Simulation summary

When the (110) surface plane of Ti-Al compound Ti3Al7 (C2/m) (film 15.0 angstroms in thickness) is calculated with r2SCAN+rVV10 (remark: doubtful: it includes the strain energy of another functional's geometry), the γ_surf is 2.01 J/m^2.
When the (11-20) surface of InAl3As2Sb2 (P3m1) (8.5 Å film) is calculated with r2SCAN, the γ_surf is 0.46 J/m^2.
We ran PET-MAD-S 1.6 (machine-learned potential) on the rock-salt scandium monoselenide (110) surface (Fm-3m) (film 21.0 angstroms in thickness) and found that its γ_surf is 0.94 J/m^2.
We ran r2SCAN on the (11-20) surface plane of Co-Ni-Al compound Co2NiAl4 (R3m) (film 5.4 angstroms in thickness) and found that its γ_surf is 1.68 J/m^2.